Simulation summary

When a layer of atomic H on the Mo(110) surface (14.3 H/nm²) is calculated with BEEF-vdW on rescaled rev-vdW-DF2 geometries (remark: the same calculation in rev-vdW-DF2 missed its lab check on pure metals), the mean adsorption energy per H atom (H taken from gaseous ½ H2, negative if exothermic) is -0.55 eV.
When a layer of atomic H on the Si-terminated tetragonal WSi2(112) surface (9.7 H/nm²) is calculated with BEEF-vdW on rescaled rev-vdW-DF2 geometries (remark: the same calculation in rev-vdW-DF2 missed its lab check on pure metals), the mean adsorption energy per H atom (H taken from gaseous ½ H2, negative if exothermic) is -0.34 eV.
When a layer of atomic H on the Al/Sc-terminated Al3Sc(111) surface (10.3 H/nm²) is calculated with rev-vdW-DF2 (remark: this method missed its lab check on pure metals), the mean adsorption energy per H atom (H taken from gaseous ½ H2, negative if exothermic) is -0.27 eV.
We ran r2SCAN+rVV10 on rescaled rev-vdW-DF2 geometries on a layer of atomic H on the Pt(111) surface (14.8 H atoms/nm²) (remark: the same calculation in rev-vdW-DF2 missed its lab check on pure metals) and found that its mean adsorption energy per H atom (H taken from gaseous ½ H2, negative if exothermic) is -0.49 eV.